Within r²SCAN, Mg incorporated on the Mn sublattice (MgMn) in cubic Cu4PdMn (F-43m) (sublattice concentration 1/4) is found to have a lattice constant a of 6.770 Å, a mean distance from the doped site to its 16 nearest neighbours of 2.850 Å and a change in volume per atom of 0.647 %. Within AM05, trigonal RuNa2F6 (P-31m) is found to have a density of states within about 0.4 eV of the Fermi level of 0.459 states/eV per atom, a spin polarisation near the Fermi level of -99.31 % and a largest spin moment on one atom of 1.533 μB. Within HSEsol, the (100) facet of tetragonal Cs2GeI4 (I4/mmm) (thickness t = 5.8 Å) is found to have a calculated band gap of 2.18 eV. Within r²SCAN, tetragonal Pt6CrMn (P4/mmm) is found to have a volume of 14.9 Å³/atom. A sheet of HgB2C8N8 (P-3m1) (1 layer) was studied in r2SCAN+D3(BJ)+SOC, where its electron affinity equals 4.66 eV. tetragonal Rh8Nb (I4/mmm) was studied in MACE-MPA-0 (machine-learned potential), where its bulk modulus equals 268 GPa. P incorporated on the S sublattice (PS) (next to 1 Li) in monoclinic ThLi2K2S4 (C2/m) (sublattice concentration 1/16) was studied in r²SCAN, where its net spin moment of the cell equals 1 μB and its largest spin moment on one atom equals 0.505 μB. Within r²SCAN, W substituting for Ta in Ti3TaIn2C2 (P3m1) (1 in 4) is found to have a lattice constant a of 3.116 Å, a lattice constant c of 14.24 Å, a mean distance from the doped site to its 3 nearest neighbours of 2.157 Å and a change in volume per atom of -0.669 %.